Q: What does PBEsol on HSE06 geometries give for S on P's site next to a vacancy of Ga in zinc-blende GaP (F-43m) (charge 0, spin 1, about C3v symmetry)?
A: The net spin on all the Ga atoms is 0.23 electrons, the net spin on all the P atoms is 1.76 electrons and the net spin on all the S atoms is 0.01 electrons.